Relaxed structures from a DFT study of Au on Ga's site in GaAl7N8 (Cm)

They can include metastable forms and reference structures, such as a clean host or a free molecule. Learned potentials proposed many of the starting structures, and made any amorphous part.

A periodic cell (Al28AuGa3N32, charge -2), relaxed in HSE06:
64
Lattice="-5.0094 -6.2314 -5.3961 5.0094 -6.2314 5.3961 -5.0098 -6.2314 5.3975" pbc="T T T"
Al -4.995 -7.805 -2.704
Al -7.521 -9.361 -1.806
N -4.382 -9.372 -1.813
Al -2.492 -9.358 -1.8
N -4.421 -6.241 -1.787
Al -2.521 -6.241 -1.798
Al -2.492 -3.123 -1.8
Ga -5.026 -9.358 -0.004
N -1.909 -9.355 0.006
N -6.958 -9.35 -0.017
Al -5.002 -6.241 0.012
N -1.968 -6.241 0.007
Ga -0.014 -6.241 -0.009
N -1.91 -3.127 0.006
Al -7.499 -10.924 0.906
Al -2.533 -10.899 0.914
N -4.406 -7.787 0.897
Al -2.516 -7.805 0.911
N 0.606 -7.812 0.889
Al -2.515 -4.676 0.911
N 0.605 -4.671 0.889
N -4.436 -10.903 0.957
N 0.713 -10.714 1.034
N 0.719 -1.776 1.04
N -6.894 -14.02 2.731
Al -5.012 -14.036 2.72
N -1.901 -14.036 2.706
N -6.896 -10.924 2.73
Al -5.013 -10.909 2.72
N -1.9 -10.908 2.705
Al 0.015 -10.909 2.689
Al -5.001 -7.782 2.705
N -1.873 -7.828 2.687
Al 0.01 -7.815 2.673
N -1.873 -4.654 2.686
Al 0.01 -4.667 2.673
N -4.245 -6.239 3.296
N 0.554 -6.241 3.533
N -4.413 -15.591 3.596
N -4.378 -12.472 3.559
Al -2.48 -12.472 3.588
N -4.413 -9.354 3.597
Al -2.511 -9.353 3.59
N 0.628 -9.341 3.581
Al -2.442 -6.241 3.588
Al 2.471 -6.24 3.575
Au 4.821 -6.261 5.293
Al -4.999 -15.622 5.407
N -1.904 -12.472 5.396
N -1.946 -9.364 5.379
Ga -0.015 -9.355 5.39
Al -4.999 -9.323 5.407
N -1.839 -6.241 5.398
Al 0.11 -6.241 5.397
N 2.633 -6.238 5.397
Al -2.515 -14.036 6.287
Al -2.515 -10.908 6.287
N 0.603 -10.926 6.292
Al -2.484 -7.79 6.303
Al 2.478 -7.811 6.309
N 0.573 -7.81 6.353
N -1.91 -14.031 8.078
N -1.909 -10.912 8.078
Al 0.008 -10.931 8.099

A periodic cell (Al28AuGa3N32, charge +4), relaxed in HSE06 with forces of up to 0.31 eV/Å left:
64
Lattice="-5.0094 -6.2314 -5.3961 5.0094 -6.2314 5.3961 -5.0098 -6.2314 5.3975" pbc="T T T"
Al -5.008 -7.794 -2.621
Al -7.518 -9.359 -1.765
N -4.382 -9.34 -1.79
Al -2.53 -9.319 -1.78
Al -2.516 -6.229 -1.751
Al -2.495 -3.127 -1.75
N -4.423 -6.245 -1.724
Al -0.163 -9.069 -0.161
N -2.452 -12.376 0.02
N -6.981 -9.35 0.034
Ga -5.012 -9.258 -0.027
N -1.962 -6.218 0.049
Ga -0.031 -6.183 0.046
N -1.905 -3.09 0.039
N -6.742 -12.507 0.063
Al -4.762 -12.497 0.071
N -1.958 -9.327 0.05
Al 0 -3.071 0.063
Au -0.444 -12.589 0.453
N 0.609 -7.841 0.907
Al -2.491 -4.656 0.943
N 0.618 -4.62 0.914
Al -6.803 -10.925 0.958
N -4.601 -10.852 1.022
Al -2.656 -10.807 0.982
N -4.412 -7.745 0.96
Al -2.53 -7.737 0.967
N 0.738 -1.656 1.064
Al -5.123 -7.961 2.622
Al 0.018 -7.889 2.649
N -1.906 -14.028 2.747
Al -5.02 -13.943 2.724
N -1.965 -10.882 2.74
N -1.875 -7.812 2.721
N -1.861 -4.631 2.721
Al 0.028 -4.572 2.656
N -6.886 -14.007 2.777
N -6.894 -10.906 2.788
Al -4.989 -10.891 2.875
Al -0.149 -10.957 3.013
N -4.283 -6.268 3.384
N 0.627 -9.393 3.539
N 0.418 -6.24 3.545
N -4.43 -15.544 3.601
N -4.382 -12.456 3.629
Al -2.511 -12.491 3.647
Al -1.721 -6.221 3.63
Al 2.379 -6.205 3.558
N -4.425 -9.288 3.667
Al -2.534 -9.293 3.658
N -4.183 -5.715 4.379
N -1.908 -12.465 5.434
N -1.937 -9.347 5.423
Ga -0.02 -9.33 5.385
Al -0.018 -12.461 5.469
Al -2.52 -14.019 6.304
Al -2.527 -10.903 6.281
N 0.615 -10.917 6.321
Al -2.417 -7.775 6.357
N 0.587 -7.834 6.378
Al 2.436 -7.846 6.375
Al -0.148 -10.597 7.924
N -1.952 -13.994 8.134
N -1.943 -10.898 8.115

A periodic cell (Al28AuGa3N32, charge +3, net moment 1 μB), relaxed in DD-RSH-CAM:
64
Lattice="-5.0094 -6.2314 -5.3961 5.0094 -6.2314 5.3961 -5.0098 -6.2314 5.3975" pbc="T T T"
Al -5.054 -7.784 -2.592
Al -7.524 -9.36 -1.794
N -4.382 -9.343 -1.845
Al -2.496 -9.341 -1.807
N -4.419 -6.23 -1.79
Al -2.509 -6.229 -1.799
Al -2.496 -3.119 -1.807
N -1.932 -12.461 0.011
N -6.957 -9.352 0.001
Ga -5 -9.35 -0.013
N -1.913 -9.342 -0.002
Al -5.007 -6.23 0.017
N -1.952 -6.23 -0.005
Ga -0.014 -6.23 -0.011
N -1.912 -3.117 -0.002
Al -7.414 -10.886 0.928
N -4.388 -10.943 0.917
N -4.392 -7.764 0.906
Al -2.502 -7.775 0.903
N 0.623 -7.829 0.922
Al -2.502 -4.685 0.902
N 0.622 -4.631 0.922
Al -2.515 -10.831 0.955
N 0.625 -10.794 0.996
N 0.625 -1.666 0.996
Al -5.043 -7.864 2.637
N -6.897 -14.014 2.707
Al -4.994 -13.999 2.708
N -1.912 -14.028 2.719
N -6.897 -10.908 2.707
Al -4.994 -10.923 2.708
N -1.912 -10.895 2.718
N -1.884 -7.798 2.694
Al 0.012 -7.804 2.695
N -1.885 -4.661 2.694
Al 0.012 -4.655 2.695
Al -0.044 -10.907 2.805
N -4.34 -6.23 3.368
Al -2.398 -6.23 3.545
Al 2.492 -6.23 3.505
N -4.421 -15.578 3.59
N -4.387 -12.461 3.567
Al -2.505 -12.461 3.611
N -4.421 -9.344 3.59
Al -2.515 -9.331 3.603
N 0.628 -9.347 3.552
N 0.602 -6.23 3.593
Al -5.054 -15.501 5.342
Al -5.054 -9.421 5.342
N -1.9 -12.461 5.401
N -1.948 -9.338 5.397
Ga 0.01 -9.34 5.383
Au -4.904 -6.23 5.391
N -1.959 -6.23 5.389
Al 0.018 -6.23 5.39
Al -2.495 -14.017 6.285
Al -2.495 -10.906 6.285
N 0.617 -10.927 6.303
Al -2.404 -7.805 6.324
N 0.621 -7.748 6.313
Al 2.495 -7.86 6.351
Al -0.034 -10.827 8.033
N -1.904 -14.024 8.089
N -1.904 -10.898 8.089

A periodic cell (Al28AuGa3N32, charge +2, net moment 2 μB), relaxed in DD-RSH-CAM:
64
Lattice="-5.0094 -6.2314 -5.3961 5.0094 -6.2314 5.3961 -5.0098 -6.2314 5.3975" pbc="T T T"
Al -5.035 -7.799 -2.619
Al -7.521 -9.355 -1.798
N -4.379 -9.354 -1.833
Al -2.492 -9.342 -1.805
N -4.416 -6.23 -1.804
Al -2.507 -6.23 -1.802
Al -2.492 -3.118 -1.805
Au -9.95 -12.461 0.014
N -6.982 -12.461 0.002
N -1.959 -12.461 0.006
N -6.953 -9.345 -0.003
Ga -5.001 -9.35 -0.01
N -1.909 -9.338 -0.002
Al -5.002 -6.229 0.007
N -1.955 -6.23 -0.006
Ga -0.008 -6.23 -0.008
N -1.909 -3.122 -0.002
Al -7.451 -10.873 0.925
N -4.39 -10.944 0.917
Al -2.51 -10.837 0.944
N -4.392 -7.763 0.906
Al -2.502 -7.777 0.901
N 0.621 -7.806 0.919
Al -2.502 -4.682 0.901
N 0.621 -4.653 0.919
N 0.636 -10.707 1.007
N 0.636 -1.752 1.007
N -6.896 -14.015 2.704
Al -4.994 -14.002 2.705
N -1.904 -14.027 2.712
N -6.896 -10.907 2.704
Al -4.994 -10.92 2.706
N -1.904 -10.896 2.712
Al -5.033 -7.85 2.65
N -1.886 -7.795 2.695
Al 0.014 -7.798 2.692
N -1.886 -4.664 2.695
Al 0.014 -4.662 2.692
Al -0.025 -10.892 2.778
N -4.35 -6.23 3.366
Al 2.49 -6.23 3.519
N -4.417 -15.573 3.59
N -4.383 -12.461 3.562
Al -2.496 -12.461 3.604
N -4.417 -9.349 3.59
Al -2.511 -9.335 3.598
N 0.63 -9.336 3.563
Al -2.422 -6.23 3.554
N 0.598 -6.23 3.601
Al -5.035 -15.5 5.361
N -1.895 -12.461 5.396
Al -5.035 -9.422 5.361
N -1.944 -9.346 5.393
Ga 0.009 -9.341 5.386
Al 0.002 -6.23 5.395
Al -2.499 -14.013 6.286
Al -2.498 -10.91 6.286
N 0.618 -10.928 6.302
Al 2.499 -7.854 6.34
Al -2.442 -7.818 6.321
N 0.62 -7.747 6.313
Al -0.024 -10.841 8.046
N -1.903 -14.022 8.091
N -1.903 -10.9 8.091

A periodic cell (Al28AuGa3N32, charge +1, net moment 3 μB), relaxed in DD-RSH-CAM:
64
Lattice="-5.0094 -6.2314 -5.3961 5.0094 -6.2314 5.3961 -5.0098 -6.2314 5.3975" pbc="T T T"
Al -5.019 -7.798 -2.645
Al -7.517 -9.351 -1.802
N -4.376 -9.355 -1.832
Al -2.486 -9.345 -1.803
N -4.415 -6.23 -1.802
Al -2.506 -6.23 -1.801
Al -2.486 -3.114 -1.803
N -6.917 -12.461 0.002
Al -4.989 -12.461 0.001
N -6.951 -9.339 -0.007
Ga -5.006 -9.345 -0.009
N -1.904 -9.346 0.002
Al -5 -6.23 0.006
N -1.953 -6.23 -0.002
N -1.904 -3.113 0.002
Al -7.444 -10.89 0.916
N -4.413 -10.927 0.928
Al -2.533 -10.861 0.929
N -4.389 -7.761 0.907
Al -2.498 -7.784 0.902
N 0.622 -7.809 0.915
Al -2.498 -4.675 0.902
N 0.622 -4.651 0.916
N 0.681 -10.722 1.005
N 0.68 -1.737 1.005
N -6.894 -14.015 2.713
Al -5 -14.009 2.71
N -1.899 -14.024 2.702
N -6.894 -10.907 2.713
Al -5.001 -10.914 2.71
N -1.899 -10.898 2.702
Al -5.02 -7.827 2.664
N -1.885 -7.801 2.693
Al 0.009 -7.798 2.69
N -1.885 -4.658 2.693
Al 0.009 -4.662 2.689
Al -0.01 -10.893 2.752
N -4.315 -6.23 3.383
Al 2.464 -6.23 3.541
N -4.414 -15.576 3.594
N -4.377 -12.461 3.561
Al -2.487 -12.461 3.597
N -4.414 -9.346 3.594
Al -2.508 -9.34 3.594
N 0.633 -9.335 3.564
Al -2.416 -6.23 3.574
N 0.574 -6.23 3.582
Al -5.02 -15.53 5.376
Ga -5.013 -12.461 5.391
N -1.895 -12.461 5.395
Al -5.02 -9.392 5.376
N -1.942 -9.351 5.389
Ga 0.003 -9.346 5.387
N 2.874 -6.23 5.393
Au 5.002 -6.23 5.39
Al -2.497 -14.014 6.29
Al -2.497 -10.908 6.29
N 0.62 -10.93 6.303
Al -2.435 -7.801 6.312
N 0.596 -7.764 6.324
Al 2.476 -7.83 6.325
N -1.899 -14.016 8.092
N -1.899 -10.907 8.092
Al -0.01 -10.864 8.06

A periodic cell (Al28AuGa3N32, net moment 2 μB), relaxed in DD-RSH-CAM:
64
Lattice="-5.0094 -6.2314 -5.3961 5.0094 -6.2314 5.3961 -5.0098 -6.2314 5.3975" pbc="T T T"
Al -5.018 -7.794 -2.646
Al -7.52 -9.356 -1.799
N -4.375 -9.359 -1.827
Al -2.484 -9.349 -1.799
N -4.414 -6.23 -1.788
Al -2.511 -6.23 -1.795
Al -2.484 -3.11 -1.799
Al -4.991 -12.461 0.002
N -2.131 -12.461 0.013
Ga -5.013 -9.361 -0.011
N -1.9 -9.353 0.005
N -6.963 -9.35 -0.002
Al -4.995 -6.23 0.011
N -1.957 -6.23 0.005
Ga -0.005 -6.23 -0.001
N -1.9 -3.106 0.005
Al -7.478 -10.9 0.923
N -4.41 -10.932 0.935
Al -2.519 -10.877 0.933
N -4.394 -7.785 0.879
Al -2.504 -7.793 0.903
N 0.621 -7.812 0.911
Al -2.504 -4.666 0.903
N 0.621 -4.648 0.911
N 0.663 -10.74 1.039
N 0.663 -1.72 1.039
N -6.894 -14.013 2.72
Al -5.001 -14.015 2.714
N -1.904 -14.025 2.718
N -6.894 -10.909 2.719
Al -5.001 -10.908 2.714
N -1.904 -10.897 2.718
Al -5.003 -7.799 2.652
N -1.875 -7.808 2.689
Al 0.014 -7.798 2.689
N -1.874 -4.652 2.689
Al 0.014 -4.661 2.689
Al -0.008 -10.897 2.751
N -4.296 -6.23 3.277
Al -2.457 -6.23 3.548
N -4.415 -15.584 3.594
N -4.38 -12.461 3.566
Al -2.488 -12.461 3.605
N -4.415 -9.338 3.594
Al -2.511 -9.335 3.598
N 0.634 -9.331 3.57
N 0.583 -6.23 3.582
Al 2.485 -6.23 3.562
Au -4.965 -6.23 5.296
Al -5.012 -15.563 5.391
N -1.895 -12.461 5.403
Al -5.012 -9.36 5.391
N -1.953 -9.341 5.394
Ga -0.004 -9.33 5.386
N -1.911 -6.23 5.391
Al -2.499 -14.019 6.294
Al -2.499 -10.904 6.294
N 0.615 -10.907 6.276
Al -2.468 -7.791 6.32
N 0.6 -7.758 6.331
Al 2.49 -7.813 6.33
Al 0.006 -10.892 8.049
N -1.898 -14.017 8.089
N -1.898 -10.905 8.089

A periodic cell (Al28AuGa3N32, charge -1, net moment 1 μB), relaxed in DD-RSH-CAM:
64
Lattice="-5.0094 -6.2314 -5.3961 5.0094 -6.2314 5.3961 -5.0098 -6.2314 5.3975" pbc="T T T"
Al -5.005 -7.803 -2.679
Al -7.525 -9.361 -1.808
N -4.381 -9.371 -1.827
Al -2.489 -9.363 -1.803
N -4.417 -6.242 -1.789
Al -2.514 -6.241 -1.795
Al -2.488 -3.119 -1.802
Au -0.122 -12.478 0.02
N -6.964 -9.351 -0.015
Ga -5.024 -9.359 -0.011
N -1.903 -9.368 0.005
Al -5 -6.241 0.009
N -1.96 -6.241 0.006
Ga -0.007 -6.242 -0.006
N -1.902 -3.113 0.005
Al -7.461 -10.926 0.908
N -4.443 -10.913 0.95
Al -2.551 -10.907 0.912
N -4.4 -7.786 0.887
Al -2.511 -7.807 0.905
N 0.612 -7.828 0.902
Al -2.51 -4.675 0.905
N 0.612 -4.657 0.902
N 0.712 -10.756 1.028
N 0.717 -1.731 1.032
N -6.894 -14.023 2.729
Al -5.011 -14.034 2.718
N -1.904 -14.035 2.7
N -6.896 -10.922 2.728
Al -5.012 -10.91 2.719
N -1.904 -10.91 2.7
Al 0.003 -10.912 2.717
Al -4.999 -7.784 2.678
N -1.886 -7.824 2.686
Al -0.003 -7.812 2.68
N -1.886 -4.657 2.685
Al -0.003 -4.671 2.68
N -4.29 -6.24 3.329
N 0.548 -6.241 3.537
N -4.418 -15.598 3.596
N -4.379 -12.473 3.56
Al -2.485 -12.472 3.59
Al -2.516 -9.352 3.588
N -4.418 -9.347 3.597
N 0.629 -9.344 3.566
Al -2.47 -6.241 3.578
Al 2.452 -6.24 3.56
Al -5.003 -15.602 5.395
N -1.903 -12.473 5.395
N -1.952 -9.363 5.38
Ga -0.013 -9.355 5.384
Al -5.001 -9.344 5.398
N -1.855 -6.241 5.39
Al 0.084 -6.241 5.39
N 2.686 -6.238 5.375
Al -2.507 -14.033 6.29
Al -2.506 -10.912 6.289
N 0.61 -10.927 6.282
Al -2.452 -7.79 6.305
N 0.569 -7.8 6.345
Al 2.46 -7.803 6.308
N -1.905 -14.027 8.082
N -1.905 -10.917 8.081
Al 0.01 -10.929 8.074

A periodic cell (Al28AuGa3N32, charge -2), relaxed in DD-RSH-CAM:
64
Lattice="-5.0094 -6.2314 -5.3961 5.0094 -6.2314 5.3961 -5.0098 -6.2314 5.3975" pbc="T T T"
Al -4.993 -7.81 -2.703
Al -7.521 -9.359 -1.806
N -4.381 -9.376 -1.813
Al -2.492 -9.358 -1.8
N -4.42 -6.241 -1.789
Al -2.52 -6.24 -1.797
Al -2.492 -3.123 -1.8
Ga -5.026 -9.36 -0.005
N -1.909 -9.356 0.006
N -6.959 -9.348 -0.017
Al -5.001 -6.241 0.01
N -1.969 -6.241 0.007
Ga -0.012 -6.241 -0.009
N -1.91 -3.125 0.006
Al -7.502 -10.921 0.907
Al -2.535 -10.904 0.913
N -4.405 -7.787 0.893
Al -2.516 -7.805 0.91
N 0.607 -7.811 0.892
Al -2.516 -4.676 0.91
N 0.606 -4.672 0.892
N -4.436 -10.906 0.959
N 0.715 -10.699 1.041
N 0.72 -1.79 1.047
N -6.894 -14.02 2.732
Al -5.013 -14.036 2.719
N -1.9 -14.036 2.704
N -6.895 -10.924 2.731
Al -5.013 -10.909 2.719
N -1.9 -10.909 2.704
Al 0.017 -10.904 2.691
Al -4.998 -7.782 2.699
N -1.875 -7.828 2.686
Al 0.008 -7.813 2.674
N -1.875 -4.653 2.686
Al 0.008 -4.668 2.674
N -4.248 -6.24 3.283
N 0.552 -6.241 3.534
N -4.414 -15.591 3.596
N -4.377 -12.472 3.557
Al -2.479 -12.472 3.587
N -4.413 -9.354 3.597
Al -2.512 -9.354 3.59
N 0.628 -9.337 3.581
Al -2.449 -6.241 3.586
Al 2.466 -6.24 3.576
Au 4.84 -6.258 5.3
Al -4.996 -15.617 5.41
N -1.903 -12.472 5.395
N -1.949 -9.365 5.378
Ga -0.015 -9.353 5.39
Al -4.997 -9.328 5.41
N -1.844 -6.241 5.398
Al 0.108 -6.241 5.399
N 2.634 -6.239 5.394
Al -2.515 -14.035 6.288
Al -2.515 -10.908 6.288
N 0.604 -10.927 6.289
Al -2.489 -7.793 6.304
Al 2.475 -7.807 6.308
N 0.573 -7.808 6.355
N -1.909 -14.03 8.079
N -1.908 -10.913 8.079
Al 0.011 -10.931 8.094

A periodic cell (Al28AuGa3N32, charge +4), relaxed in DD-RSH-CAM with forces of up to 0.34 eV/Å left:
64
Lattice="-5.0094 -6.2314 -5.3961 5.0094 -6.2314 5.3961 -5.0098 -6.2314 5.3975" pbc="T T T"
Al -5.008 -7.783 -2.633
Al -7.513 -9.362 -1.76
N -4.383 -9.332 -1.803
Al -2.54 -9.31 -1.782
N -4.426 -6.245 -1.709
Al -2.519 -6.226 -1.745
Al -2.501 -3.135 -1.746
Al -0.181 -9.058 -0.162
N -2.492 -12.372 0.014
N -6.974 -9.353 0.037
Ga -5.008 -9.256 -0.041
N -1.971 -9.319 0.05
Ga -0.032 -6.176 0.048
N -1.909 -3.086 0.043
N -6.719 -12.506 0.067
Al -4.718 -12.494 0.076
N -1.968 -6.213 0.055
Al 0 -3.052 0.064
Au -0.467 -12.552 0.497
N 0.604 -7.841 0.903
N 0.614 -4.608 0.91
Al -6.773 -10.928 0.962
N -4.603 -10.846 1.028
Al -2.659 -10.805 0.984
N -4.414 -7.748 0.956
Al -2.534 -7.731 0.975
Al -2.491 -4.652 0.952
N 0.747 -1.632 1.057
Al -5.154 -8.025 2.589
Al 0.023 -7.9 2.644
Al 0.033 -4.563 2.649
Al -5.022 -13.937 2.727
N -1.972 -10.882 2.745
N -1.869 -7.807 2.726
N -1.855 -4.636 2.729
N -6.885 -14.003 2.781
N -1.909 -14.031 2.754
N -6.888 -10.908 2.792
Al -4.986 -10.898 2.882
Al -0.158 -10.965 3.02
N -4.297 -6.37 3.377
N 0.623 -9.402 3.542
N 0.415 -6.243 3.537
N -4.433 -15.545 3.611
N -4.38 -12.459 3.63
Al -2.512 -12.493 3.649
Al -1.662 -6.224 3.644
Al 2.374 -6.206 3.56
N -4.424 -9.297 3.666
Al -2.533 -9.289 3.66
N -4.086 -5.74 4.262
N -1.916 -12.464 5.438
N -1.938 -9.344 5.425
Ga -0.018 -9.327 5.389
Al -0.025 -12.462 5.478
Al -2.528 -14.025 6.299
Al -2.536 -10.897 6.278
N 0.611 -10.923 6.34
Al -2.419 -7.763 6.356
N 0.592 -7.836 6.39
Al 2.439 -7.838 6.379
Al -0.181 -10.55 7.912
N -1.963 -14.003 8.131
N -1.955 -10.893 8.115

A periodic cell (Al28AuGa3N32, charge +4), relaxed in HSE06 with forces of up to 0.90 eV/Å left:
64
Lattice="-5.0094 -6.2314 -5.3961 5.0094 -6.2314 5.3961 -5.0098 -6.2314 5.3975" pbc="T T T"
Al -5.011 -7.784 -2.631
Al -7.52 -9.363 -1.765
N -4.382 -9.334 -1.8
Al -2.533 -9.314 -1.775
N -4.425 -6.247 -1.716
Al -2.521 -6.23 -1.746
Al -2.5 -3.133 -1.746
Al -0.168 -9.086 -0.149
N -2.467 -12.367 0.018
N -6.986 -9.356 0.033
Ga -5.017 -9.256 -0.04
Ga -0.037 -6.185 0.045
N -1.904 -3.084 0.043
N -6.725 -12.512 0.072
Al -4.734 -12.494 0.078
N -1.968 -9.32 0.055
N -1.967 -6.213 0.054
Al 0.001 -3.051 0.062
Au -0.439 -12.508 0.488
N 0.604 -7.842 0.906
N -4.416 -7.746 0.95
Al -2.491 -4.651 0.949
N 0.612 -4.614 0.907
Al -6.789 -10.929 0.964
N -4.603 -10.844 1.027
Al -2.658 -10.797 0.99
Al -2.535 -7.731 0.973
N 0.737 -1.616 1.049
Al -5.145 -8.003 2.596
Al 0.022 -7.899 2.649
Al -5.019 -13.94 2.731
N -1.974 -10.881 2.748
N -1.872 -7.81 2.725
N -1.859 -4.636 2.725
Al 0.033 -4.567 2.651
N -6.887 -14.007 2.779
N -1.909 -14.03 2.756
N -6.896 -10.91 2.794
Al -4.99 -10.895 2.882
Al -0.147 -10.97 2.978
N -4.301 -6.365 3.397
N 0.625 -9.406 3.536
N 0.415 -6.242 3.542
N -4.432 -15.549 3.609
N -4.379 -12.457 3.631
Al -1.68 -6.223 3.641
Al 2.377 -6.208 3.557
Al -2.509 -12.491 3.654
N -4.424 -9.292 3.666
Al -2.532 -9.291 3.661
N -4.087 -5.731 4.29
N -1.915 -12.468 5.443
N -1.939 -9.345 5.429
Ga -0.021 -9.335 5.378
Al -0.025 -12.456 5.47
Al -2.528 -14.027 6.302
Al -2.534 -10.901 6.279
N 0.615 -10.921 6.333
Al -2.418 -7.768 6.358
N 0.591 -7.843 6.384
Al 2.445 -7.839 6.382
Al -0.176 -10.558 7.909
N -1.962 -14.001 8.132
N -1.955 -10.897 8.116
